scalar-relativistic r2SCAN run on two-atom system of uncharged Ti and Ga in free space, lowest-energy spin-unrestricted solution found finished: ⟨S²⟩ value at R = 2 Å = 8.75, ⟨S²⟩ value at R = 2.2 Å = 8.75
scalar-relativistic r2SCAN run on two-atom system of uncharged Li and Zr in free space, lowest-energy spin-unrestricted solution found finished: ⟨S²⟩ value at R = 1.4 Å = 1.17, ⟨S²⟩ value at R = 1.5 Å = 1.20, ⟨S²⟩ value at R = 1.6 Å = 3.80, ⟨S²⟩ value at R = 1.8 Å = 8.75, ⟨S²⟩ value at R = 2 Å = 8.75, ⟨S²⟩ value at R = 2.2 Å = 3.86
scalar-relativistic r2SCAN run on two-atom system of uncharged F and Ba in free space, lowest-energy spin-unrestricted solution found finished: ⟨S²⟩ value at R = 1.8 Å = 0.75
scalar-relativistic r2SCAN run on two-atom system of uncharged Mg and Sn in free space, lowest-energy spin-unrestricted solution found finished: ⟨S²⟩ value at R = 0.2 Å = 2.01, ⟨S²⟩ value at R = 0.25 Å = 2.01, ⟨S²⟩ value at R = 0.3 Å = 2.00, ⟨S²⟩ value at R = 0.35 Å = 0.00, ⟨S²⟩ value at R = 0.4 Å = 0.00, ⟨S²⟩ value at R = 0.45 Å = 0.00
scalar-relativistic r2SCAN run on an isolated pair of neutral Kr and Au atoms, lowest electronic state found, spin-unrestricted finished: ⟨S²⟩ value at R = 0.8 Å = 0.75, ⟨S²⟩ value at R = 0.9 Å = 0.75, ⟨S²⟩ value at R = 1 Å = 0.75, ⟨S²⟩ value at R = 1.1 Å = 0.75, ⟨S²⟩ value at R = 1.2 Å = 0.75, ⟨S²⟩ value at R = 1.3 Å = 0.75
scalar-relativistic r2SCAN run on two-atom system of uncharged B and Zr in free space, lowest-energy spin-unrestricted solution found finished: ⟨S²⟩ value at R = 0.9 Å = 0.76, ⟨S²⟩ value at R = 1 Å = 0.77, ⟨S²⟩ value at R = 1.1 Å = 0.75, ⟨S²⟩ value at R = 1.2 Å = 0.76, ⟨S²⟩ value at R = 1.3 Å = 0.76, ⟨S²⟩ value at R = 1.4 Å = 0.76
scalar-relativistic r2SCAN run on two-atom system of uncharged S and Bi in free space, lowest-energy spin-unrestricted solution found finished: ⟨S²⟩ value at R = 0.3 Å = 0.75, ⟨S²⟩ value at R = 0.35 Å = 0.75, ⟨S²⟩ value at R = 0.4 Å = 0.75, ⟨S²⟩ value at R = 0.45 Å = 0.77, ⟨S²⟩ value at R = 0.5 Å = 3.77, ⟨S²⟩ value at R = 0.6 Å = 3.76
scalar-relativistic r2SCAN run on an isolated pair of neutral Ar and Cr atoms, lowest electronic state found, spin-unrestricted finished: ⟨S²⟩ value at R = 1.1 Å = 6.01, ⟨S²⟩ value at R = 1.2 Å = 6.01, ⟨S²⟩ value at R = 1.3 Å = 6.02, ⟨S²⟩ value at R = 1.4 Å = 6.02, ⟨S²⟩ value at R = 1.5 Å = 6.04, ⟨S²⟩ value at R = 1.6 Å = 6.10